With rev-vdW-DF2, we obtain for HfCpN adsorbed on Hf/N-terminated HfN(100) (remark: the program warned about an electronic state) a Hf-N bond length within the adsorbate of 1.93 Å.